compound & symmetry & case & theory & remark & result \\
\hline
bare tungsten(110) & - & reaction [CH2O]* + Mo(cht)(CO)3 → [CH2O]Mo(cht)(CO)2* + CO (Mo(cht)(CO)3 = tricarbonyl(cycloheptatriene)molybdenum) at a full inhibitor layer of trimethoxy(propyl)silane (bound by Si(nPr)(OMe)3 → SiC5H13O2* + CH2O* + ½ H2; 2.0 per nm²), simulation cell cross-section 1.48 nm² & optB88-vdW//r²SCAN+rVV10 & not checked against measurements; from a constrained structure, not a true saddle; the constraint may raise the top & apparent activation energy relative to the separated reactants 1.29 eV; ΔE‡ (from the adsorbed state) 2.37 eV \\
bcc Mo(110) roughened by a compact island of about half a monolayer of its own atoms & - & 112 Å² surface supercell & r²SCAN + Boltzmann transport & this method missed its lab check & diffuse scattering fraction 1 - p (0 for specular scattering) 0.771; surface-scattering contribution to the resistivity–thickness product per surface, thick-film limit, averaged over current directions 8.12 μΩ cm nm; Δρ·d per surface, thick-film limit, I ∥ [001] 9.56 μΩ cm nm; Δρ·d per surface, thick-film limit, I ∥ [1-10] 6.68 μΩ cm nm \\
AlSc & Pm-3m, cubic & interstitial oxygen atom, most favorable position, O surrounded by 2 Al and 4 Sc atoms, with respect to O in gaseous O$_2$ & RPBE on rescaled r²SCAN geometries & not checked against measurements & heat of solution without zero-point correction -4.09 eV; ΔE$_{sol}$ (with r2SCAN ZPE correction) -4.07 eV \\
gas-phase reaction Ca(OEt)2 → Ca(OEt) + OEt & - & - & ωB97M(2)//PBE0-D3(BJ) & not checked against measurements & bond dissociation enthalpy (BDE) at 298 K 390.3 kJ/mol \\
amorphous SiO$_2$ with 4.1 OH per 100 Å² of surface & - & reaction O-H* + RuCpEt(CO)2 → O-RuEt(CO)2* + CpH (RuCpEt(CO)2 = dicarbonyl(cyclopentadienyl)(ethyl)ruthenium) at a full inhibitor layer of (dimethylamino)trimethylsilane (bound by SiMe3(NMe2) + H* → SiC3H9* + C2H7N; 2.8 per nm²), lateral cell area 1.45 nm², under 10 Pa of gas & transition-state theory on ωB97M-V//r²SCAN+rVV10 & not checked against measurements; one patch of a glass that a learned potential made; the separated products may be too high; the slab has a lower form; with estimated vibrations & Arrhenius desorption energy E$_{des}$ of the gaseous product, T = 250 °C 0.82 eV; log10 k$_{des}$ (k$_{des}$ in s⁻¹) for the gaseous product at 250 °C 8.6 \\
zinc-blende CdS & F-43m & interstitial Al & DD-RSH-CAM & a lower state may be missing; the guest may have taken a host atom's site; this method missed its lab check & transition level ε(3+/1+) measured from the VBM 2.36 eV; transition level ε(3+/1+) measured down from the CBM 0.32 eV \\
unsupported 8-cation-layer (101) slab cleaved from ferroelectric o-Hf$_{0.5}$Zr$_{0.5}$O$_2$ (Pca21) & - & polar axis c, Hf and Zr in alternate planes, at -1.5% biaxial strain, bare, faces named by its polarization as cut & r²SCAN+rVV10 & not checked against measurements; the film left that phase as it relaxed, and what it became depends on the search & average bond length in cation layer 7 from the positive polar surface 2.089 angstrom; average bond length in cation layer 8 from the positive polar surface 2.071 angstrom \\
wurtzite GaN & P63mc & Cr on Ga's site, charge 0, spin 3/2, about C1 symmetry, nucleus: Ga with 4 N at 1.94 to 1.96 Å, 3.21 Å from the atom with the most spin & r²SCAN on HSE06 geometries & - & ⁶⁹Ga nuclear quadrupole coupling eQV_zz/h -3.21 MHz; local spin population from Voronoi analysis 0.009 electrons \\
zinc-blende GeSi & - & interstitial copper atom, ordered host, 1×10²⁰ defects per cm³ in charge state +1, excluding free-carrier scattering & HSE06 (partly with r²SCAN force constants) + T-matrix and Boltzmann transport & the same calculation in r2SCAN missed its lab check on dopants that give free carriers; the real, disordered material conducts heat much less well & lattice contribution to thermal conductivity at 300 K including boundary scattering with L$_b$ = 20 nm 8.38 W m⁻¹ K⁻¹; lattice contribution to thermal conductivity at 300 K including boundary scattering with L$_b$ = 100 nm 17.6 W m⁻¹ K⁻¹; lattice contribution to thermal conductivity at 300 K including boundary scattering with L$_b$ = 1000 nm 30.1 W m⁻¹ K⁻¹ \\
amorphous Si3N4 with 4.3 NH2 and 4.3 NH per nm² & - & WOCl4 adsorbed, 1.16 nm² cell, gas at 10 Pa & transition-state theory on rev-vdW-DF2//r²SCAN+rVV10 & not checked against measurements; includes a surface proton's move; one patch of a glass that a learned potential made; the slab has a lower form & common logarithm of the fraction of sites occupied by the intact molecule at equilibrium at 250 °C, disregarding reactions 0.0 \\
Cl at the coincidence heterointerface of Cu(111) on Si-terminated 3C-SiC(111) & - & 0.72 nm² of interface per solute atom, surface cell ratio 13:9, relative rotation 13.9°, residual SiC strain -1.4% / -1.4% & r2SCAN & not checked against measurements; an idealized interface, with no sites tried inside the SiC; the conductor would break within itself first; includes a transfer of charge that parted faces wouldn't have & fracture-surface segregation energy of a solute from a substitutional site in bulk Cu to the SiC fracture surface, negative if bound -5.07 eV \\
nickel monoaluminide & Pm-3m, cubic & manganese substituting for nickel & r2SCAN & not checked against measurements; it's magnetic in only some functionals & defect formation energy relative to the lowest-energy Mn site at the Ni-rich limit where a native defect becomes spontaneous 1.62 eV; defect formation energy relative to the lowest-energy Mn site at the Al-rich limit where a native defect becomes spontaneous 0.00 eV; ΔE$_f$ relative to the most stable Mn site (midpoint chemical potentials) 0.60 eV \\
elementary step Hf(NH$_3$)Br$_4$* → Hf(NH$_3$)Br$_3$* + Br* at the Hf/N-terminated (100) surface of HfN & - & - & r²SCAN+rVV10//rev-vdW-DF2 & this method puts whole depositions too far uphill; the program warned about an electronic state & ΔE$_r$ (each adsorbed species calculated separately) 0.53 eV \\
bixbyite indium sesquioxide & Ia-3, cubic & complex of titanium substituting for indium and a vacancy on the indium sublattice, charge -1, spin 1/2, on the In site with 6 O at a mean 2.18 Å and the In site with 6 O at a mean 2.19 Å, about C1 symmetry, nucleus: O with 3 In at 2.11 to 2.12 Å, 3.04 Å from the atom with the most spin & HSE06 & this charge is never the stable one & PAW-sphere p spin population of the atom 0.032 electrons \\
amorphous InGaZnO4 (cooled at 270 K/ps) & - & O atom (neighbours Ga at 1.84 Å (which has 4 O), Ga at 2.00 Å (4 O), In at 2.21 Å (5 O); 2.5 Å from the defect) at an O vacancy (charge +1; the missing O was bonded to 1 In and 2 Ga; nearest metals Ga at 1.5 Å, Ga at 1.7 Å, In at 2.4 Å, In at 3.4 Å and In at 3.7 Å) & LAK on r²SCAN geometries & not checked against measurements; a learned potential made the glass; this form is never the stable one in HSE06 & isotropic component of the ¹⁷O hyperfine tensor -135 MHz; ¹⁷O hyperfine tensor eigenvalue closest to zero -120 MHz; intermediate-magnitude principal value of the ¹⁷O hyperfine tensor -120 MHz; largest-magnitude principal component of the oxygen-17 hyperfine interaction -166 MHz \\
the gas-phase dissociative electron attachment e⁻ + HNMe2 → CH2NHMe + H⁻ & - & parent molecule: dimethylamine & CCSD(T)//ωB97X-D3(BJ) & not checked against measurements & minimum energy thermochemically required for the reaction at 0 K 3.20 eV \\
B-N bond breaking by H2O, with assistance from H$_3$PO$_4$, in the water-solvated B(OH)$_2$-NHSiH$_3$ cluster model of SiBN & - & associative pathway, 3 additional explicit waters, etchant concentration 1 mol/L & ωB97M-V/SMD//B3LYP-D4 & this method missed its lab check; the change with temperature is unreliable & overall free-energy barrier ΔG‡ (80 °C, largest climb from the reactants or any earlier minimum) 71.4 kJ/mol; log10(k$_{Eyring}$/s⁻¹) per bond at 80 °C with 1 mol/L etchant 2.3; overall free-energy barrier ΔG‡ (160 °C, largest climb from the reactants or any earlier minimum) 87.1 kJ/mol; log10(k$_{Eyring}$/s⁻¹) per bond at 160 °C with 1 mol/L etchant 2.5 \\
aqueous conversion of [Cu(C5H7O2)(OH)]⁻ (T-shaped, singlet, ligand bound by 2 carbonyl O) to [Cu(C5H7O2)(OH)]⁻ (linear, singlet, ligand bound by 1 carbonyl O) & - & ligand, in any protonation state: acetylacetonate & r²SCAN-D4/SMD//B3LYP-D4 with no outer waters & not checked against measurements & standard free energy change ΔG° at 25 °C 4.9 kJ/mol \\
reaction Al(CH3CH(CH3)O)(N(CH3)2)2* → Al(CH3CH(CH3)O)(N(CH3)2)* + N(CH3)2* on Al-terminated Al3Ti(110) & - & - & optB88-vdW//rev-vdW-DF2 & the same calculation in rev-vdW-DF2 missed its lab check & activation barrier relative to the adsorbed reactant 0.66 eV; energy of the activated complex relative to the reactant in the gas phase -2.41 eV \\
bare (10-10) face of hexagonal wurtzite ZnO & - & reaction Zn* + 2 CH3COOH(g) → Zn vacancy holding 2 H + Zn(CH3COO)2(g) at a top Zn atom (originally bonded to 3 O), 1.34 nm^2 surface supercell & r²SCAN+rVV10 & this method missed its lab check on which materials etch & overall ΔE per removed atom -0.36 eV \\
the aqueous cleavage of the Si-O bond of Si(CH3)(OH)2-OSiH3 (a cluster model of a low-k organosilicate) by water (helped by H3PO4) & - & 3 further explicit waters, etchant at 1 mol/L, associative path & r²SCAN-D4/SMD//B3LYP-D4 & this method missed its lab check & overall free-energy barrier ΔG‡ (25 °C, largest climb from the reactants or any earlier minimum) 88.9 kJ/mol; log10(k$_{Eyring}$/s⁻¹) per bond at 25 °C with 1 mol/L etchant -2.8 \\
isolated slab with 8 metal-atom layers built from bulk P42/nmc ZrO$_2$ in the (112) orientation & - & (a, b, c) = (3.6, 3.6, 5.2) Å for indexing, bare slab in a (1 × 2) simulation cell & one-shot HSE06 on r²SCAN+rVV10 orbitals and geometries & not checked against measurements & energy of the uncleaved crystal above the bulk monoclinic phase (space group P21/c) 96.6 meV per cation \\
amorphous WO3 with 4.1 OH per nm² (a model of tungsten's native oxide) & - & reaction O-H* + MoF6 → O-MoF5* + HF, 1.46 nm² cell, gas at 10 Pa & transition-state theory on ωB97M-V//r²SCAN+rVV10 & r2SCAN+rVV10 missed its lab check on sticking probabilities; an upper limit; one patch of a glass that a learned potential made; with estimated vibrations & Arrhenius activation energy of the reaction from the adsorbed state at 250 °C 0.90 eV; log10 of the surface reaction rate constant relative to the adsorbed state, k in s⁻¹, T = 250 °C 2.2; decadic logarithm of the reaction probability per incident molecule at 250 °C -9.4 \\
rhombohedral LN & R3c, rhombohedral & fluorine substituting for oxygen & DD-RSH-CAM & this method missed its lab check & transition level ε(1+/0) measured from the VBM 5.13 eV; transition level ε(1+/0) measured down from the CBM 1.16 eV \\
the reaction SiClOCH(CH2N(CH3)2)(CH3)* → dmap* + SiCl* on Ni-terminated δ-Ni2Si(100) (axes b < a < c) & - & dmap: 1-dimethylamino-2-propoxide & harmonic transition-state theory on optB88-vdW//rev-vdW-DF2 & the same calculation in rev-vdW-DF2 missed its lab check on barriers; the barrier may be far too high, as the path may not begin at the reactant's lowest pose & log₁₀ of the forward rate constant k$_f$ (s⁻¹) at 200 °C -0.3; log₁₀ of the forward rate constant k$_f$ (s⁻¹) at 300 °C 1.9; log₁₀ of the forward rate constant k$_f$ (s⁻¹) at 400 °C 3.5; log10 of the reverse rate constant in s⁻¹ at 300 °C, per site at unit coverages 6.3 \\
surface reaction AlH(CH$_3$)$_2$* + TaCl$_5$* ⟶ AlH(CH$_3$)$_2$Cl* + TaCl$_4$* on the Al-terminated Al$_3$Ta(110) slab & - & - & harmonic transition-state theory on r²SCAN+rVV10//rev-vdW-DF2 & the same calculation in rev-vdW-DF2 missed its lab check on barriers & log10 of the forward rate constant in s⁻¹ at 200 °C, per site at unit coverages 6.8; log10 of the forward rate constant in s⁻¹ at 300 °C, per site at unit coverages 7.7; log10 of the forward rate constant in s⁻¹ at 400 °C, per site at unit coverages 8.4 \\
tantalum mononitride & P-6m2, hexagonal & interstitial oxygen atom, lowest-energy site, O coordinated by 3 Ta and 6 N, O from H$_2$O with H$_2$ as by-product & r2SCAN & not checked against measurements & heat of solution without zero-point correction 2.60 eV; ZPE-corrected solution energy 2.43 eV \\
p(2×2)-O/Ir(111) (0.25 ML, fcc hollow) & - & C atom (bonded to H and 2 C, and to Ir of the surface; C-C 1.42 to 1.49 Å, C-surface Ir 2.23 Å) of intact adsorbed pyrrole, adsorbate coverage of 0.98 per nm² & PBEsol ΔSCF on r²SCAN+rVV10 geometries & its lab check passed, but had no case like this; a bond of the surface opens & E$_B$(C 1s) (E$_F$ = 0, calibrated to one experimental line) 284.36 eV \\
amorphous In-Ga-Zn-O (In:Ga:Zn = 1:2:1) & - & Ga atom (bonded to 5 O; 3.87 Å from the defect) at an O vacancy (charge +2; the missing O was bonded to 1 In and 2 Ga; nearest metals In at 1.8 Å, Ga at 1.9 Å, Ga at 2.2 Å, Ga at 3.5 Å and Zn at 3.7 Å) & r2SCAN & such values missed their lab check; a learned potential made the glass; includes a lasting rearrangement of the glass & quadrupole interaction constant C_Q of the ⁷¹Ga nucleus 18.7 MHz; η$_Q$ 0.42 \\
gaseous Si(O)MeCl & - & name: chloro(methyl)oxosilicon & binary-encounter-Bethe (BEB) theory on Hartree-Fock orbitals with an ωB97M-V threshold & not checked against measurements & Maxwell-averaged electron ionisation rate coefficient ⟨σv⟩ at T$_e$ = 2 eV 1.2e-16 m³/s; Maxwell-averaged electron ionisation rate coefficient ⟨σv⟩ at T$_e$ = 3 eV 1.2e-15 m³/s; Maxwell-averaged electron ionisation rate coefficient ⟨σv⟩ at T$_e$ = 5 eV 9.9e-15 m³/s; Maxwell-averaged electron ionisation rate coefficient ⟨σv⟩ at T$_e$ = 10 eV 6e-14 m³/s \\
the gas-phase dissociation SbMe3 → SbMe2 + CH3 & - & - & ωB97M-V//ωB97X-D3(BJ) & not checked against measurements & BDE(0 K) 2.51 eV \\
oxidative addition reaction Ir(CH$_2$CHCH$_2$)(CO)$_3$ + SiH$_2$Cl$_2$ → Ir(CH$_2$CHCH$_2$)(SiH$_2$Cl)Cl(CO)$_3$ in the gas phase & - & - & PW6B95-D3(BJ)//ωB97X-D3(BJ) & the same calculation in ωB97M-V missed its lab check on transition metals' reaction enthalpies & enthalpy of reaction at 298 K 21.6 kJ/mol \\